C$_{4}$Cl$_{3}$Hf$_{2}$HgTi$_{4}$ (No. 164) by DFT (PBEsol) -> volume 16 A^3/atom
MgZnSn2Sb4 (I-42m) by HSE06 hybrid DFT -> computed energy band gap 0.2 eV
strontium calcium oxide (SrCa$_{2}$O$_{3}$) (No. 164) by r2SCAN meta-GGA -> volume 15 A^3/atom
GaCH$_{3}$Te (No. 156) by r2SCAN+rVV10 -> volume 16 A^3/atom
Pd6AuAl (C2/m), (31-2) surface by RPBE (remark: on (31−2), nearest to Al and Pd) -> E$_{a}$(H$_{2}$O(g) dissociative adsorption, RPBE) 0.44 eV, dissociation barrier of adsorbed H$_{2}$O (RPBE) 0.58 eV, RPBE transition-state energy for H$_{2}$O dissociation 0.44 eV, E$_{ads}$(dissociated H$_{2}$O, adjacent fragments, RPBE) -0.27 eV
calcium lutetium oxide (CaLu$_{2}$O$_{4}$) (No. 62) by HSE06 hybrid DFT -> computed energy band gap 5.3 eV
La4As2Se3 (Immm) by r2SCAN meta-GGA -> calculated density 5.33 g/cm3, decomposition energy (negative if stable) 70 meV per atom, cohesive energy per atom 5.29 eV per atom
Hf3ZrC3N (R3m) by r2SCAN meta-GGA -> shear modulus of elasticity 196 GPa, E 467 GPa